Simulation summary

Formula & Symmetry & Case & expt. & Theory & Remark & Result \\
\hline
Ni2Ti2P3F3 & R3 & - & - & PBEsol & - & DOS within ~0.2 eV of E$_F$ 0.670 states/eV per atom \\
monoclinic As$_2$CoMnSb$_2$ & No. 6 & - & - & r2SCAN & - & DOS within ~0.2 eV of E$_F$ 0.355 states/eV per atom; spin polarisation near the Fermi level -37.65 %; largest atomic spin magnetic moment 2.893 μB \\
Ni & - & - & shear modulus 79.3 GPa (cold drawn), Young's modulus 205 GPa (fcc, polycrystal), C11 247 GPa (cubic, single crystal, 298 K) & optB88-vdW & - & DOS within ~0.2 eV of E$_F$ 1.687 states/eV per atom; ⟨v$_F$⟩ 2.733 10⁵ m/s; spin polarisation near the Fermi level -79.73 %; polycrystalline shear modulus in the Voigt-Reuss-Hill approximation 89.19 GPa; Hill Young's modulus E$_H$ 232.8 GPa; elastic stiffness c11 274.5 GPa \\
D022 TiAl3 & I4/mmm & at 6 GPa & - & r2SCAN & - & DOS within ~0.2 eV of E$_F$ 0.384 states/eV per atom; ⟨v$_F$⟩ 5.144 10⁵ m/s \\
CoPt2Si6 & P-3m1 & - & - & rSCAN & - & DOS within ~0.2 eV of E$_F$ 0.166 states/eV per atom \\
trigonal CoGe$_6$Ni$_2$ & No. 164 & - & - & LDA & - & DOS within ~0.2 eV of E$_F$ 0.384 states/eV per atom \\
NbMn2Al & Fm-3m & - & - & PW91 & - & DOS within ~0.2 eV of E$_F$ 0.765 states/eV per atom; ⟨v$_F$⟩ 2.274 10⁵ m/s; spin polarisation near the Fermi level -96.60 %; largest atomic spin magnetic moment 1.167 μB \\
tetragonal C$_4$Hf$_3$Ti & No. 123 & - & - & PBE & - & DOS within ~0.2 eV of E$_F$ 0.143 states/eV per atom \\
tetragonal Fe$_2$Mn$_3$Ni$_5$ & No. 123 & -0.75% (001) biaxial strain & - & LDA & - & DOS within ~0.2 eV of E$_F$ 1.103 states/eV per atom; spin polarisation near the Fermi level -63.84 %; largest atomic spin magnetic moment 3.386 μB \\
tetragonal PbSn & No. 119 & - & - & LDA & - & DOS within ~0.2 eV of E$_F$ 0.583 states/eV per atom; ⟨v$_F$⟩ 11.57 10⁵ m/s \\
orthorhombic B$_2$FeNi$_3$ & No. 42 & +3% [010] uniaxial strain, lateral dimensions fixed & - & AM05 & not the ground state & DOS within ~0.2 eV of E$_F$ 0.816 states/eV per atom; spin polarisation near the Fermi level -30.97 %; largest atomic spin magnetic moment 1.934 μB \\
orthorhombic N$_2$TiZr & No. 59 & - & - & WC & - & DOS within ~0.2 eV of E$_F$ 0.392 states/eV per atom \\